According to DFT-r2SCAN, Fe2AlSi (Fm-3m) has a ratio of absorption cross-section to particle volume for a small sphere suspended in water at wavelengths of 400 to 700 nm of 14 μm²/μm³ and a ratio of absorption cross-section to particle volume for a small sphere suspended in water at wavelengths of 700 to 1350 nm of 9.7 μm²/μm³.
At the DFT-r2SCAN level, orthorhombic Dy2OsB6 (Pbam, #55) shows a ratio of absorption cross-section to particle volume for a small sphere suspended in water at wavelengths of 400 to 700 nm of 9.5 μm²/μm³ and a ratio of absorption cross-section to particle volume for a small sphere suspended in water at wavelengths of 700 to 1350 nm of 3.2 μm²/μm³.
At the DFT-r2SCAN level, tetragonal La2Rh4ZnP3 (P-4m2, #115) shows a ratio of absorption cross-section to particle volume for a small sphere suspended in water at wavelengths of 400 to 700 nm of 15 μm²/μm³ and a ratio of absorption cross-section to particle volume for a small sphere suspended in water at wavelengths of 700 to 1350 nm of 5.7 μm²/μm³.
At the DFT-r2SCAN level, hexagonal Mg5Ag4 (P63/mcm, #193) shows a ratio of absorption cross-section to particle volume for a small sphere suspended in water at wavelengths of 400 to 700 nm of 11 μm²/μm³ and a ratio of absorption cross-section to particle volume for a small sphere suspended in water at wavelengths of 700 to 1350 nm of 2.3 μm²/μm³.
According to DFT-r2SCAN, cubic Ta15W (Pm-3m, #221) has a ratio of absorption cross-section to particle volume for a small sphere suspended in water at wavelengths of 400 to 700 nm of 18 μm²/μm³ and a ratio of absorption cross-section to particle volume for a small sphere suspended in water at wavelengths of 700 to 1350 nm of 4.3 μm²/μm³.
At the DFT-r2SCAN level, Ti2Ni2Pt2ZnAl (P-4m2) shows a ratio of absorption cross-section to particle volume for a small sphere suspended in water at wavelengths of 400 to 700 nm of 12 μm²/μm³ and a ratio of absorption cross-section to particle volume for a small sphere suspended in water at wavelengths of 700 to 1350 nm of 7.0 μm²/μm³.
According to DFT-r2SCAN, Sc5Ni2Pd (I4/mcm) has a ratio of absorption cross-section to particle volume for a small sphere suspended in water at wavelengths of 400 to 700 nm of 19 μm²/μm³ and a ratio of absorption cross-section to particle volume for a small sphere suspended in water at wavelengths of 700 to 1350 nm of 5.4 μm²/μm³.
According to DFT-r2SCAN, orthorhombic MgRh5Zn6 (Immm, #71) has a ratio of absorption cross-section to particle volume for a small sphere suspended in water at wavelengths of 400 to 700 nm of 20 μm²/μm³ and a ratio of absorption cross-section to particle volume for a small sphere suspended in water at wavelengths of 700 to 1350 nm of 5.3 μm²/μm³.
At the DFT-r2SCAN level, orthorhombic YMgZn10 (Pmmm, #47) shows a ratio of absorption cross-section to particle volume for a small sphere suspended in water at wavelengths of 400 to 700 nm of 10 μm²/μm³ and a ratio of absorption cross-section to particle volume for a small sphere suspended in water at wavelengths of 700 to 1350 nm of 4.2 μm²/μm³.
At the DFT-r2SCAN level, SrMgAg4Sn2 (R-3m) shows a ratio of absorption cross-section to particle volume for a small sphere suspended in water at wavelengths of 400 to 700 nm of 14 μm²/μm³ and a ratio of absorption cross-section to particle volume for a small sphere suspended in water at wavelengths of 700 to 1350 nm of 5.2 μm²/μm³.
According to DFT-r2SCAN, tetragonal Ag4Zn3Ga (P4/mmm, #123) has a ratio of absorption cross-section to particle volume for a small sphere suspended in water at wavelengths of 400 to 700 nm of 14 μm²/μm³ and a ratio of absorption cross-section to particle volume for a small sphere suspended in water at wavelengths of 700 to 1350 nm of 2.4 μm²/μm³.
At the DFT-r2SCAN level, rhombohedral CaPd2Au (R-3m, #166) shows a ratio of absorption cross-section to particle volume for a small sphere suspended in water at wavelengths of 400 to 700 nm of 20 μm²/μm³ and a ratio of absorption cross-section to particle volume for a small sphere suspended in water at wavelengths of 700 to 1350 nm of 4.6 μm²/μm³.
According to DFT-r2SCAN, orthorhombic ZrTaRu (Cmcm, #63) has a ratio of absorption cross-section to particle volume for a small sphere suspended in water at wavelengths of 400 to 700 nm of 9.5 μm²/μm³ and a ratio of absorption cross-section to particle volume for a small sphere suspended in water at wavelengths of 700 to 1350 nm of 3.5 μm²/μm³.
At the DFT-r2SCAN level, monoclinic Er2FeSi2 (C2/m, #12) shows a ratio of absorption cross-section to particle volume for a small sphere suspended in water at wavelengths of 400 to 700 nm of 16 μm²/μm³ and a ratio of absorption cross-section to particle volume for a small sphere suspended in water at wavelengths of 700 to 1350 nm of 5.0 μm²/μm³.
According to DFT-r2SCAN, hexagonal Au7Al3 (P63mc, #186) has a ratio of absorption cross-section to particle volume for a small sphere suspended in water at wavelengths of 400 to 700 nm of 15 μm²/μm³ and a ratio of absorption cross-section to particle volume for a small sphere suspended in water at wavelengths of 700 to 1350 nm of 3.5 μm²/μm³.
According to DFT-r2SCAN, LaAu5 (F-43m) has a ratio of absorption cross-section to particle volume for a small sphere suspended in water at wavelengths of 400 to 700 nm of 19 μm²/μm³ and a ratio of absorption cross-section to particle volume for a small sphere suspended in water at wavelengths of 700 to 1350 nm of 5.4 μm²/μm³.
At the DFT-r2SCAN level, hexagonal Mg4RhPtIn2 (P-6m2, #187) shows a ratio of absorption cross-section to particle volume for a small sphere suspended in water at wavelengths of 400 to 700 nm of 23 μm²/μm³ and a ratio of absorption cross-section to particle volume for a small sphere suspended in water at wavelengths of 700 to 1350 nm of 7.2 μm²/μm³.
According to DFT-r2SCAN, hexagonal CaYRh4Sn2 (P-6m2, #187) has a ratio of absorption cross-section to particle volume for a small sphere suspended in water at wavelengths of 400 to 700 nm of 20 μm²/μm³ and a ratio of absorption cross-section to particle volume for a small sphere suspended in water at wavelengths of 700 to 1350 nm of 5.6 μm²/μm³.
At the DFT-r2SCAN level, tetragonal BaMg2PdGa (P4/mmm, #123) shows a ratio of absorption cross-section to particle volume for a small sphere suspended in water at wavelengths of 400 to 700 nm of 15 μm²/μm³ and a ratio of absorption cross-section to particle volume for a small sphere suspended in water at wavelengths of 700 to 1350 nm of 6.5 μm²/μm³.
At the DFT-r2SCAN level, tetragonal Rh3Zn2 (P4/mmm, #123) shows a ratio of absorption cross-section to particle volume for a small sphere suspended in water at wavelengths of 400 to 700 nm of 16 μm²/μm³ and a ratio of absorption cross-section to particle volume for a small sphere suspended in water at wavelengths of 700 to 1350 nm of 3.4 μm²/μm³.
According to DFT-r2SCAN, tetragonal CoBe3 (I4/mmm, #139) has a ratio of absorption cross-section to particle volume for a small sphere suspended in water at wavelengths of 400 to 700 nm of 13 μm²/μm³ and a ratio of absorption cross-section to particle volume for a small sphere suspended in water at wavelengths of 700 to 1350 nm of 5.8 μm²/μm³.
According to r2SCAN+rVV10, tetragonal K8BaSe6 (I-42m, #121) has a ratio of absorption cross-section to particle volume for a small sphere suspended in water at wavelengths of 400 to 700 nm of 0.77 μm²/μm³ and a ratio of absorption cross-section to particle volume for a small sphere suspended in water at wavelengths of 700 to 1350 nm of 17 μm²/μm³.
According to DFT-r2SCAN, tetragonal YScTa2Ge2 (P4mm, #99) has a ratio of absorption cross-section to particle volume for a small sphere suspended in water at wavelengths of 400 to 700 nm of 13 μm²/μm³ and a ratio of absorption cross-section to particle volume for a small sphere suspended in water at wavelengths of 700 to 1350 nm of 5.2 μm²/μm³.
According to DFT-r2SCAN, monoclinic Nb5C2 (C2/c, #15) has a ratio of absorption cross-section to particle volume for a small sphere suspended in water at wavelengths of 400 to 700 nm of 12 μm²/μm³ and a ratio of absorption cross-section to particle volume for a small sphere suspended in water at wavelengths of 700 to 1350 nm of 4.3 μm²/μm³.